First-principles data

When ruthenia [P4$_{2}$/mnm, No. 136] (biaxial ε$_{∥}$ = +1.5%, (110) plane) is calculated with DFT-r2SCAN, the lowest zone-center optical phonon frequency (negative if imaginary) is 185.4 1/cm. We ran HSE06+D3(BJ) on Br2 Hf1 Se2 [P-1, No. 2] and found that its volume is 26.2 Å³/atom. We ran DFT-PBEsol on As2 O6 Pb1 [P-31m, No. 162] and found that its lowest zone-center optical phonon frequency (negative if imaginary) is 84.69 1/cm, its mean κ$_{lat}$ (T = 300 K) is 7.198 W/mK, its κ$_{L}$ (⊥ c, 300 K) is 9.387 W/mK, its κ$_{L}$ along the c axis at 300 K is 2.818 W/mK and its lattice thermal conductivity (κ$_{xx}$ + κ$_{yy}$ + κ$_{zz}$)/3 at 300 K with one isotope per element is 7.213 W/mK. We ran DFT-r2SCAN on Au1 Cu1 Mg1 Sn1 [F-43m, No. 216] (in the unit cell of MgNiCuSn) and found that its near-Fermi-level density of states (DOS, window half-width ≈ 0.2 eV) is 0.206 states/eV per atom, its average v$_{F}$ is 10.72 10⁵ m/s, its ħω_p (directional average) is 6.544 eV and its orientationally averaged ρλ figure of merit is 13.47 10⁻¹⁶ Ω m². When In2 O6 Ti1 Zn1 [R3, No. 146] (uniaxial strain ∥ [0001]: -4.5%, transverse dimensions constant) is calculated with DFT-r2SCAN (remark: without LO-TO splitting), the highest-frequency Γ mode without LO–TO splitting is 701 1/cm. We ran HSE06+BSE on Cd1 O5 Si1 Sn1 [C2/c, No. 15] (under 8 GPa pressure) and found that its n$_{BSE}$(589 nm) is 1.879. We ran SevenNet-l3i5 (machine-learned potential) on Al2 As3 In2 Sb1 [Cm, No. 8] and found that its formation energy per atom is -0.30 eV per atom. We ran DFT-r2SCAN on Lu1 S1 Se1 Tl1 [P-6m2, No. 187] and found that its formation energy per atom is -1.62 eV per atom. We ran DFT-r2SCAN on As2 Bi3 Ga2 In3 [R3m, No. 160] and found that its volume is 31.8 Å³/atom. When La2 O12 Ta2 Y3 [C2/m, No. 12] is calculated with WC (remark: doubtful: a missing or small moment may come from starting with too little spin, or none), the near-Fermi-level density of states (DOS, window half-width ≈ 0.4 eV) is 0.099 states/eV per atom. We ran DFT-HSE06 on H6 Mn1 Na3 [R-3, No. 148] ((11-20)-plane biaxial strain: -3.6%, cell clamped out of plane) (remark: without LO-TO splitting) and found that its highest-frequency Γ mode without LO–TO splitting is 1844 1/cm. We ran DFT-HSE06 on Cd1 Mg1 S1 Se1 [P3m1, No. 156] ((0001)-plane biaxial strain: +3%, cell clamped out of plane) and found that its theoretical minimum direct band gap is 2.187 eV. When Br5 Cl1 Cs2 Li4 [I-42m, No. 121] (under 1 GPa pressure) is calculated with PET-OMat-S+D3(BJ) (machine-learned potential), the volume is 26.9 Å³/atom. We ran DFT-r2SCAN on HfTi5N6 [P-6m2] and found that its volume is 9.9 Å³/atom. We ran vdW-DF2 on In1 O8 Rh2 Sc1 Zn2 [C2/m, No. 12] and found that its hole effective mass (harmonic mean over directions) is 1.926 mₑ. We ran BLYP on Al1 Hf1 O6 Ta1 [P4$_{2}$nm, No. 102] and found that its theoretical minimum direct band gap is 2.889 eV.